Simulation summary

With r²SCAN+rVV10, we obtain for MoAs₂Te₂ (space group P3m1) a volume per atom of 25.8 A^3/atom.
Calculations on InGaN2 (space group Pmc21) (temperature: 300) with r²SCAN+rVV10 yield a κL along c at room temperature (r2SCAN-BTE) of 69.08 W/mK.
With DFT-r2SCAN, we obtain for PdCu₃Be₄(101) surface (space group I4/mmm) a specific surface energy of 2.06 J/m^2.
With DFT-r2SCAN, we obtain for Sc₂CuSi₃ (space group P6̄m2) a crystal density of 4.02 g/cc, a decomposition energy ΔEd (compound minus competing phases) of 95 meV atom⁻¹, a cohesive energy of 4.89 eV atom⁻¹ and a D(EF) of 0.41 per eV per atom.
With DFT-HSE06, we obtain for AgCuHgSiTe4 (space group I-4) a calculated minimum direct band gap of 1.09 eV.
Calculations on K14TlY10Sc5S30 (space group C2) with DFT-r2SCAN yield a crystal density of 3.14 g/cc, a decomposition energy ΔEd (compound minus competing phases) of 8 meV atom⁻¹ and a cohesive energy of 4.83 eV atom⁻¹.
With DFT-r2SCAN, we obtain for Ni3CuGe6 (space group I4/mmm) a heat of formation of 0.02 eV atom⁻¹.
Calculations on the (110) surface of VNiBe2 (space group Fm-3m) with DFT-PBEsol yield a work function of 4.65 eV.